Computed values

CCSD(T)//ωB97X-D3(BJ) predicts that the gas-phase dissociative electron attachment e⁻ + tBuCHO → (CH3)2CCHO⁻ + CH3 (parent molecule: 2,2-dimethylpropanal) (remark: not checked against measurements) has a thermodynamic threshold energy at 0 K of 1.79 eV.
r²SCAN predicts that an In atom (bonded to 5 O; 2.57 Å from the defect) at an O vacancy (charge +2; the missing O was bonded to 2 In and 2 Zn; nearest metals Zn at 1.8 Å, Zn at 2.4 Å, In at 2.6 Å, Zn at 2.6 Å and In at 2.7 Å) in amorphous oxide of In and Zn in the atomic ratio 1:3 (remark: not checked against measurements; a learned potential made the glass; without the cell's charged background, about 0.2 eV higher per unit of positive charge; with the core hole its sign may differ) has an In 1s binding energy shift without final-state effects, relative to the In average in the defect-free film of -0.06 eV and an initial-state In 1s core-level binding energy shift relative to the same atom in the defect-free structure of 0.07 eV.
PBE0-D3(BJ) on r2SCAN+rVV10 geometries gives the reaction Si-C + HF → Si-F + H-C of one molecule with one Si-C bond in hydrogenated amorphous SiCN with 21 atomic percent hydrogen (simulated as Si46N32C26H28) (site selected for a low-lying product state, Si–C distance 1.91 Å, first shell of 2 N and 2 C for the attacked Si, 1 H and 3 Si for the leaving C, Si–C–neighbor angles 84°, 114°, 122°) (remark: not checked against measurements; the glass is a bond-switching model; this glass's gap and easiest reactions may be those of defects) an initial-state energy (molecule next to the bond) referenced to the free gas and the bare glass of -0.58 eV.
r2SCAN+rVV10 predicts that the band of the bend of OH bonded to Hf (one mode per cell) at the reacting site before the step O-H* + SiMe3Cl → O-SiMe3* + HCl on hydroxylated (-111) surface of monoclinic HfO2 with 2.3 terminal OH/nm² and 2.3 bridging OH/nm² (slab model with a cell area of 1.3 nm²) (remark: not checked against measurements) has an absolute IR intensity A per cell (E-field perpendicular to the surface) of 26 km/mol.
r2SCAN-D4//ωB97X-D3(BJ) predicts that gaseous C2H3F (name: fluoroethylene) (remark: this method's mean absolute error is over its lab check's limit) has an ionization energy without geometry relaxation of 10.34 eV.
RPBE-D3//r2SCAN+rVV10 gives N2 adsorbed on Si0.5Ge0.5(100) with OH on the Si and H on the Ge of each dimer, on alternate sides of the row (molecular adsorbate, areal density 0.82 nm⁻²) (remark: not checked against measurements; one random arrangement of the alloy) an adsorption energy (negative if bound) of -0.14 eV.
LC-ωPBE-D3(BJ)/SMD//B3LYP-D4 predicts that the aqueous cleavage of the Si-N bond of Si(OH)3-NHSiH3 (a cluster model of silicon nitride) by acetic acid (1 M etchant, 3 more waters treated explicitly, associative channel) (remark: this method missed its lab check; the change with temperature is unreliable; ωB97M-V's Si-N barriers are far below those from measured etch rates) has a log10 of the per-bond transition state theory rate in s⁻¹ at 80 °C in 1 M etchant of 3.6.
r2SCAN+rVV10 gives a C atom (in C4H10Al; bonded to 2 H, C and Al, and to Mo of the surface) of reacted AlEt3 (split into C4H10Al (on Mo) and C2H5 (on Mo)) on bare Mo(110) (coverage 0.89 per nm²) (remark: other products may be lower) a shortest C–H bond of 1.10 angstrom, a longest C–H bond of 1.11 angstrom, a bond distance R(C–C) of 1.53 angstrom, a d(C–Al) of 2.09 angstrom, a C–Mo(surf) bond length of 2.49 angstrom and a vertical distance above the highest heavy atom of the adsorbate-free surface of 2.6 angstrom.
r2SCAN+rVV10 predicts that a full inhibitor layer of (tert-butyl)(dimethylamino)dimethylsilane (bound by SiMe2(tBu)(NMe2) + H* → SiC6H15* + C2H7N) on methylated a-SiO2 (SiOCH model) with 2.8 Si-CH3 and 1.4 OH per nm² (1.45 nm² supercell, coverage of 0.7 molecules/nm²) (remark: one more molecule would fit; one patch of a glass that a learned potential made; the slab may have a lower form) has a slab E_HOMO (vacuum level = 0) of -6.31 eV and a lowest unoccupied state of the slab, referenced to vacuum of -1.22 eV.
BEEF-vdW on rev-vdW-DF2 geometries predicts that an ordered monolayer of the amine C12H27N (R-NH2 → RNH2*, R = dodecyl) on clean Co(0001) (4.76 molecules/nm², 1 per cell) (remark: not checked against measurements) has a monolayer formation energy per molecule from the uncoated substrate and the vapor (negative values favorable) of -1.15 eV and a bare-substrate work function of 5.14 eV.
harmonic transition-state theory on r2SCAN+rVV10//rev-vdW-DF2 predicts that the reaction CuO(Cp)* → Cu(Cp)* + O* on Cu(111) (remark: the same calculation in rev-vdW-DF2 missed its lab check on barriers; the saddle has no imaginary mode on a rigid slab) has a log10 of the forward rate constant in s⁻¹ at 200 °C of 8.5, a log10 of the forward rate constant in s⁻¹ at 300 °C of 9.1, a log10 of the forward rate constant in s⁻¹ at 400 °C of 9.6 and a log10 of the reverse reaction rate per site in s⁻¹ at unit coverages and 300 °C of 10.1.
r²SCAN gives self-trapped holes (a peroxide at charge +2) in amorphous In-Zn oxide (In:Zn = 1:2) (charge +2, as a peroxide ion, with O bonded to Zn at 2.02 Å, Zn at 2.36 Å, In at 2.37 Å, and O bonded to Zn at 2.02 Å, In at 2.32 Å, Zn at 2.40 Å) (remark: a learned potential made the glass; the holes would rather be in the valence band) an interatomic distance in the O–O bond of 1.508 angstrom, a maximum harmonic wavenumber ν̃_max of the defect atoms, host held fixed of 803 cm-1 and an avg. Bader charge per atom of that O of -0.72 e.
HSE06 on r2SCAN geometries gives InGaZnO4 (space group R3m) doped with 1.4×10²¹ cm⁻³ Si on 11.1% of the Zn sites (layered Ga/Zn ordering, periodically repeated neutral impurities, r2SCAN lattice of the pure host crystal, spin-orbit coupling not included) (remark: this method missed its lab check) a calculated energy gap change due to doping, between the band edges of host character of -0.215 eV.
r2SCAN on r2SCAN+rVV10 geometries predicts that a C atom (in C3H7Cl2Si; bonded to 3 H and C) of reacted Si(nPr)Cl3 (split into C3H7Cl2Si (on O) and Cl (with no bond to the surface)) on amorphous Al2O3 with 7.2 OH groups/nm² (adsorbed at a surface density of 0.90 × 10¹⁴ per cm²) (remark: one small patch, and a learned potential made the glass; the surface is metastable, as it has a lower form; other products may be lower) has a ground-state Bader charge of C of 0.14 e, a final-state partial charge on C from Bader analysis, including the charge of the core hole of -1.07 e and a screening electrons gained by the adsorbate with the core hole (Bader count, which overstates charge transfer) of 0.06.
LDA gives the antipolar Pbca phase of Hf0.5Zr0.5O2 with Sb substituted on 18.8% of the cation sites and 4.69% of the O sites vacant for charge compensation (σ = 0, single SQS configuration, Hf13Zr13Sb6O61) (remark: not checked against measurements; the antipolar phase is strongly distorted) an E − E_Pca2_1 of 7.8 meV per formula unit.
transition-state theory on optB88-vdW//r2SCAN+rVV10 predicts that the reaction O-H* + MoCp2H2 → O-MoH2(C5H5)* + CpH (MoCp2H2 = bis(cyclopentadienyl)dihydridomolybdenum) on hydroxylated monoclinic ZrO2(-111), with 4.5 bridging OH per nm² (1.33 nm² cell, gas at 10 Pa) (remark: r2SCAN+rVV10 missed its lab check on sticking probabilities; includes a rearrangement of the surface) has a log10 of the net rate per site in s⁻¹ at 150 °C, ignoring competing reactions of -5.7, a log10 of the net rate per site in s⁻¹ at 250 °C, ignoring competing reactions of -4.8, a log10 of the net rate per site in s⁻¹ at 350 °C, ignoring competing reactions of -4.1 and a log10 of the net rate per site in s⁻¹ at 450 °C, ignoring competing reactions of -3.6.
r2SCAN-D4//PBE0-D3(BJ) gives the gas-phase reaction [In(NH2)]2 → 2 In(NH2) (remark: not checked against measurements) a 298 K dissociation enthalpy of 125.9 kJ/mol.
r2SCAN+rVV10 predicts that the reaction Cl* + SiH3* → SiH3Cl (ligand's removal by a reducing agent's fragment; following SiH3Cl → SiH3* + Cl*; the grafted Si is bonded to three Ru of the surface) on clean Ru(0001) (1.01 nm² simulation cell) (remark: not checked against measurements; other bonds change too) has a reaction energy to the separated products of 4.03 eV, an energy change of reaction up to the adsorbed products of 0.62 eV and an energy required to desorb the gaseous product of 3.41 eV.
HSE06 on r2SCAN geometries predicts that a Zn atom (with a share of the trapped electrons; neighbours O at 1.93, 2.05 and 2.06 Å; nearest metal Zn at 2.50 Å; 3.02 Å from the defect) at interstitial H (charge -1; as a hydroxyl; nearest metals Ga at 2.3 Å, Zn at 2.4 Å, Zn at 2.5 Å, Zn at 2.6 Å and Zn at 2.6 Å) in amorphous In-Ga-Zn-O (In:Ga:Zn = 1:3:6) (remark: such values missed their lab check; a learned potential made the glass; metals trap two of the electrons, and in HSE06 such forms are almost never as stable as charge +1; includes a lasting rearrangement of the glass) has a ⁶⁷Zn NQCC (C_Q) of 14.4 MHz and a quadrupole asymmetry parameter η of 0.44.
r2SCAN+rVV10 gives the reaction C2H2(g) → C2H2* (addition to dangling bonds; one C atom bonds to each site) at the two atoms of one dimer (bare Si and bare Si) on clean Si(001)-2×1 (2.36 nm² cell) (remark: this method missed its lab check on barriers; a barrierless path may exist) an energy barrier measured from the adsorbed state of 0.05 eV, a saddle-point energy relative to the separated reactants of -0.67 eV and an activation energy of the reverse reaction of 2.36 eV.
r2SCAN+rVV10 predicts that the reaction HexSH → C6H13S* + H* (by C-H scission; HexSH = hexanethiol) on clean W(110) (1.13 nm² periodic slab model) (remark: this method missed its lab check on barriers) has a reaction barrier from the adsorbed state of 0.63 eV and an ETS − E(separated reactants) of -1.72 eV.
optB88-vdW//rev-vdW-DF2 gives an adlayer of atomic N on Ru/Si-terminated CsCl-type RuSi(110) (0.97 nm² cell) (remark: not checked against measurements) an average formation energy per adsorbate at a coverage of 1.0 nm⁻², relative to gas-phase N2 of -0.09 eV.
HSE06 on r2SCAN+rVV10 geometries predicts that tetragonal (P42/nmc) Hf0.5Zr0.5O2:Al with Al at a cation-site fraction of 6.25% and compensating V_O at an O-site fraction of 1.56% (+1% biaxial strain relative to the polar phase's (111) plane, lowest-energy orientation for this phase, one Hf15Zr15Al2O63 SQS cell) (remark: not checked against measurements; the tetragonal cell is distorted, and is tetragonal only on average) has a calculated band-gap energy (counting any defect levels) of 5.69 eV.
LAK ΔSCF on r2SCAN geometries predicts that an In atom (with a share of the trapped electrons; neighbours O at 2.14, 2.17, 2.18 and 2.23 Å; nearest metal In at 2.70 Å; 1.75 Å from the defect) at an O vacancy (charge 0; the missing O was bonded to 2 In and 1 Zn; nearest metals In at 1.8 Å, In at 1.8 Å, Zn at 2.9 Å, Zn at 3.4 Å and Ga at 3.6 Å) in amorphous InGaZnO4 (remark: not checked against measurements; a learned potential made the glass) has a XPS chemical shift ΔEb of the In 3d level relative to its mean in the defect-free film of -0.74 eV.